Relaxed structures from a DFT study of these cases:
- cleavage on the (10-10) plane of Hf (P63/mmc)
- the (10-10) surface of Hf (P63/mmc); cut between atomic planes 1.84 Å apart

They can include metastable forms, forms that only their symmetry keeps from distorting, and reference structures, such as a clean host or a free molecule. Many lattices were held, and may come from another functional. Learned potentials proposed many of the starting structures, and made any amorphous part.

A slab (12 Hf atoms), relaxed in r2SCAN with the first 4 atoms held:
12
Lattice="3.1941 0 0 0 5.0369 0 0 0 27.3" pbc="T T F"
Hf 0 3.778 11.782
Hf 1.597 1.259 12.704
Hf 1.597 3.778 14.548
Hf 0 1.259 15.471
Hf 0 3.778 6.365
Hf 1.597 1.259 7.233
Hf 1.597 3.778 9.017
Hf 0 1.259 9.943
Hf 0 3.778 17.31
Hf 1.597 1.259 18.236
Hf 1.597 3.778 20.02
Hf 0 1.259 20.888

A slab (12 Hf atoms), relaxed in r2SCAN with the first 2 atoms held:
12
Lattice="3.1941 0 0 0 5.0369 0 0 0 30" pbc="T T F"
Hf 1.597 3.778 14.548
Hf 0 1.259 15.471
Hf 0 3.778 7.131
Hf 1.597 3.778 9.37
Hf 0 1.259 9.699
Hf 0 3.778 11.897
Hf 1.597 1.259 12.632
Hf 0 3.778 17.387
Hf 1.597 1.259 18.122
Hf 1.597 3.778 20.32
Hf 0 1.259 20.649
Hf 1.597 1.259 22.888

A slab (12 Hf atoms), relaxed in r2SCAN with the first 2 atoms held:
12
Lattice="3.1941 0 0 0 5.0369 0 0 0 28.2" pbc="T T F"
Hf 0 3.778 13.626
Hf 1.597 1.259 14.548
Hf 0 1.259 6.495
Hf 0 3.778 8.131
Hf 1.597 1.259 8.981
Hf 1.597 3.778 10.82
Hf 0 1.259 11.795
Hf 1.597 3.778 16.38
Hf 0 1.259 17.354
Hf 0 3.778 19.194
Hf 1.597 1.259 20.044
Hf 1.597 3.778 21.679

A slab (12 Hf atoms, net moment 1.7 μB), relaxed in r2SCAN with the first 4 atoms held:
12
Lattice="3.1941 0 0 0 5.0369 0 0 0 27.3" pbc="T T F"
Hf 0 3.778 11.782
Hf 1.597 1.259 12.704
Hf 1.597 3.778 14.548
Hf 0 1.259 15.471
Hf 0 3.78 6.347
Hf 1.597 1.26 7.227
Hf 1.597 3.778 9.005
Hf 0 1.26 9.947
Hf 0 3.774 17.306
Hf 1.597 1.256 18.247
Hf 1.597 3.781 20.025
Hf 0 1.271 20.905
